First-principles data

When CSn3 (P3m1, No. 156) is calculated with DFT-r2SCAN, the electronic density of states near the Fermi level (within about 0.4 eV) is 0.321 states/eV per atom.
When FeSnSi (I4/mmm) is calculated with r²SCAN+SOC, the electronic density of states near the Fermi level (within about 0.4 eV) is 0.430 states/eV per atom, the maximum site-projected spin moment is 1.359 μB and the maximum magnitude of the site-projected orbital moment is 0.023 μB.
When CdSnGePAs (P1, No. 1) is calculated with DFT-r2SCAN, the electronic density of states near the Fermi level (within about 0.4 eV) is 0.080 states/eV per atom.
We ran DFT-PBEsol on Ta2Nb4Mo3W3 (I4/mmm, No. 139) and found that its electronic density of states near the Fermi level (within about 0.4 eV) is 0.719 states/eV per atom, its GH is 88.17 GPa, its Young's modulus E in the Hill approximation is 236.3 GPa, its ω_max(Γ) of the simulation cell is 250.2 cm⁻¹, its mixing energy relative to TaNb2Mo3 and TaNb2W3 in the P4/mmm structure is 0.725 meV atom⁻¹ and its Poisson's ratio from the Hill-averaged bulk and shear moduli is 0.340.
When Ba2SrCa3Mg6 (C2/m, No. 12) is calculated with DFT-r2SCAN, the electronic density of states near the Fermi level (within about 0.4 eV) is 0.843 states/eV per atom, the GH is 12.23 GPa, the Young's modulus E in the Hill approximation is 30.59 GPa, the ω_max(Γ) of the simulation cell is 187.4 cm⁻¹, the mixing energy relative to BaCaMg2 and SrCaMg2 in the P4/mmm structure is 0.888 meV atom⁻¹ and the Poisson's ratio from the Hill-averaged bulk and shear moduli is 0.250.
When PtTiNb2S8 (P3m1, No. 156) (+1.2% biaxial strain parallel to (0001)) is calculated with HSE06+D3(BJ), the electronic density of states near the Fermi level (within about 0.4 eV) is 0.301 states/eV per atom, the E_strain is 3.498 meV atom⁻¹ and the average in-plane stress (σxx + σyy)/2 (tensile > 0) is 2.488 GPa.
We ran rev-vdW-DF2 on GeSi9C2 (Pmm2) (+1.6% uniaxial strain along [100]) and found that its electronic density of states near the Fermi level (within about 0.4 eV) is 0.046 states/eV per atom.
When BaSr3Pt2I2 (Pm) is calculated with DFT-HSE06, the electronic density of states near the Fermi level (within about 0.4 eV) is 0.349 states/eV per atom and the mixing energy relative to Sr2PtI and Ba2PtI in the P21/m structure is 16.33 meV atom⁻¹.
We ran TM on EuGe2-type BaSi2 and found that its electronic density of states near the Fermi level (within about 0.4 eV) is 0.377 states/eV per atom.
When Fe2Sb2O7 (C2/m, No. 12) (lattice fixed to that of Fe2As2O7) is calculated with DFT-r2SCAN (remark: doubtful: it relaxed to a cell whose proportions differ from the given one's by over 8%), the electronic density of states near the Fermi level (within about 0.4 eV) is 0.269 states/eV per atom, the spin polarization P close to the Fermi level is -85.26 % and the maximum site-projected spin moment is 3.550 μB.
We ran WC on SrCu2Al9 (P6/mmm) and found that its electronic density of states near the Fermi level (within about 0.4 eV) is 0.407 states/eV per atom.
We ran DFT-PBEsol on Fe4Co2Al3Si3 (Imm2, No. 44) and found that its electronic density of states near the Fermi level (within about 0.4 eV) is 0.355 states/eV per atom, its GH is 149.2 GPa, its Young's modulus E in the Hill approximation is 369.0 GPa, its ω_max(Γ) of the simulation cell is 418.4 cm⁻¹, its mixing energy relative to Co2AlSi and Fe2AlSi in the Fm-3m structure is -37.16 meV atom⁻¹ and its Poisson's ratio from the Hill-averaged bulk and shear moduli is 0.237.